Computed values

We ran HSE06 ΔSCF on r2SCAN+rVV10 geometries on a surface O atom (bonded to Si, and to Y of the adsorbate; 0.2 Å below the adsorbate-free surface's top heavy atom) beside the adsorbed product of the step O-Y(MeCp)2* + O3 → O-Y(MeCp)(MeCpO3)* (earlier: Y(MeCp)3 binds at O-H and loses MeCp as MeCpH) on α-cristobalite SiO2(101) with 4.9 single silanols per nm² (coverage 0.61 per nm²) (remark: its lab check passed, but had no case like this; the product may have lower forms) and found that its O 1s binding energy (referenced to the vacuum level of the adsorbate-free surface, calibrated to one measured line) is 535.88 eV and its O 1s relative binding energy (substrate line set to zero) is -2.07 eV.

When a surface O atom (bonded to 2 Hf, and to Si of the adsorbate; level with the adsorbate-free surface's top heavy atom) beside intact adsorbed Si2H6 on bare monoclinic HfO2(-111) (coverage 0.76 per nm²) is calculated with PBEsol ΔSCF on r2SCAN+rVV10 geometries (remark: its lab check passed, but had no case like this; at best metastable, as a reacted form is lower), the O 1s binding energy (referenced to the vacuum level of the adsorbate-free surface, calibrated to one measured line) is 535.55 eV and the O 1s relative binding energy (substrate line set to zero) is -0.10 eV.

When an O atom (in a molecule with no bond to the surface; bonded to C; accepting 2 H bonds from O) of intact adsorbed butanal on α-Al2O3 (0001) (hydroxylated, bridging OH: 15.3 nm⁻²) (at a coverage of 0.73/nm²) is calculated with HSE06 ΔSCF on r2SCAN+rVV10 geometries (remark: less sure, as electrons probably drifted into a level that the hole pulls down), the O 1s binding energy (referenced to the vacuum level of the adsorbate-free surface, calibrated to one measured line) is 536.82 eV and the O 1s relative binding energy (substrate line set to zero) is 2.66 eV.